* ZnSeO3 (zinc selenite) (Pbca), (100) slab, outermost layer O, subsurface Se, from the bulk band edges: HSE06 hybrid DFT electron affinity χ 2.5 eV
* Ca0.1Sr0.9WO4 (I41/a), randomly substituted solid solution: HSE06 hybrid DFT energy gap Eg from the VBM to the CB valley at k ≈ (0.36, 0.54, 0) 6.28 eV
* (001)-oriented Sr5Rh14B10 surface (Fmmm), outermost layer a half-occupied layer of Rh, subsurface Sr: r2SCAN meta-GGA mean tensile surface stress (τ11 + τ22)/2 1.9 N/m
* (10-11)-oriented BaMg2P2 surface (P-3m1), outermost layer Mg, subsurface P, from the bulk band edges: r2SCAN+rVV10 VBM depth below vacuum 3.8 eV
* (001)-oriented Mn8N surface (I4/mmm), outermost layer Mn4N, subsurface Mn: r2SCAN meta-GGA workfunction 3.6 eV
* Be2PN3 (Cmc21), Be-site Ga (GaBe), in the growth that favours it most: r2SCAN with HSE06 band edges E_form at the VBM (q = +1) -1.62 eV
* Ag2GaAlTe4 (I-4), antisite Ag on the Ga sublattice (AgGa): r2SCAN+rVV10 with HSE06 band edges (remark: further charges may be stable) (-/2-) double acceptor level above the valence band 0.86 eV, (-/2-) double acceptor level below the conduction band 0.78 eV
* (101)-oriented Rb2Li2GeO4 surface (P-1), outermost layer Li, subsurface 2 Rb, from the bulk band edges: HSE06 hybrid DFT VBM depth below vacuum 4.9 eV
* BeZnSn2As4 (I-4), vacancy on the As sublattice (VAs): r2SCAN with HSE06 band edges (+/0) donor level above the valence band 0.19 eV, donor ionization energy (+/0) 0.96 eV, acceptor ionization energy (0/-) 0.54 eV, (0/-) acceptor level below the conduction band 0.61 eV
* rutile titanium dioxide, interstitial F (F(i)) diffusion, 1- charge state: CCSD(T) embedded in RPA+ (remark: In r2SCAN a form with the displaced host atom further from the guest, or the host further rearranged, lies up to 0.2 eV below the lowest compact form; this method missed its lab check) migration barrier along [0 0 1] 0.23 eV
* CaVO3 (C2/m), (110) surface, ending in half a plane of O over Ca and, on the other side, ending in half a plane of O over V: r2SCAN meta-GGA γ_avg 1.28 J m⁻², isotropic part of the mean tensile surface stress -1.7 N/m
* orthorhombic antimony selenide, Se-site H (HSe), site 4c at 0.37 0.25 0.55: HSE06 hybrid DFT (remark: further charges may be stable) (+/-) transition level above the valence band 1.12 eV, (+/-) transition level below the conduction band 0.33 eV
* LaSe2 (lanthanum diselenide) (P21/c), (001) slab, outermost layer LaSe2, subsurface LaSe2, LaSe2, LaSe2 and LaSe, from the bulk band edges: r2SCAN+rVV10 VBM depth below vacuum 4.4 eV
* (010)-oriented Ba3In2(PO4)4 surface (P21/c), outermost layer 2 O, subsurface O: r2SCAN meta-GGA surface energy per unit area 0.8 J m⁻²
* IrSbP (P21/c), P-site Se (SeP): r2SCAN with HSE06 band edges (remark: further charges may be stable) (+/-) transition level above the valence band 0.99 eV, (+/-) transition level below the conduction band 0.46 eV
* wolframite-type MgWO4 (P2/c), W vacancy: HSE06 hybrid DFT (3-/6-) transition level above the valence band 3.99 eV, (3-/6-) transition level below the conduction band 0.85 eV
* (100)-oriented MgGe2O5 surface (C2/c), outermost layer O, subsurface O and MgGe2O: r2SCAN meta-GGA surface energy per unit area 0.6 J m⁻²
* (10-1)-oriented Sr3IrO6 surface (P21/c), outermost layer O, subsurface O and O, from the bulk band edges: HSE06 hybrid DFT electron affinity χ 4.0 eV
* In3(PO4)2 (I-43d), neutral O vacancy, site 48e at 0.04 0.38 0.13, O-rich: r2SCAN meta-GGA E_f (unrelaxed) 4.96 eV, total moment difference (final − initial) 0.0 μB
* (201)-oriented Al4(P2S6)3 surface (C2), outermost layer 2 S (out of 3 S), subsurface P, 3 S, Al, S (out of 3 S) and P: r2SCAN+rVV10 mean tensile surface stress (τ11 + τ22)/2 0.0 N/m
* (101)-oriented Ca2Ir3PdGa4 surface (P-4m2), outermost layer a half-occupied layer of Ca, subsurface PdGa: r2SCAN meta-GGA workfunction 3.2 eV
* (100)-oriented La5Au2 surface (C2/c), outermost layer a half-occupied layer of La, subsurface La and Au: r2SCAN meta-GGA surface energy per unit area 0.9 J m⁻²
* CuTe2 (Pa-3), neutral Cu vacancy, Cu-rich: r2SCAN meta-GGA E_f (unrelaxed) 0.64 eV, total moment difference (final − initial) 0.0 μB
* CaCuN (P42/mmc), vacancy on the N sublattice (VN): r2SCAN with HSE06 band edges free-to-bound emission linewidth at 300 K (hole capture in charge state 0) 0.25 eV